DFT results

| Compound | Case | Method | Shortest bond from adsorbate H to surface Hf [Å] | Shortest N-H···O hydrogen bond length, from adsorbate H to acceptor O [Å] | Largest Δr(Si–N) upon adsorption [Å] | Largest Δr(N–H) upon adsorption [Å] |
|---|---|---|---|---|---|---|
| SiMe3(NHSiMe3) adsorbed on hydroxylated monoclinic HfO2(-111), with 2.3 terminal OH, 2.3 bridging OH and 2.3 H2O per nm² | coverage 0.76 per nm², intact | r2SCAN+rVV10 | 2.48 | 1.98 | 0.015 | 0.014 |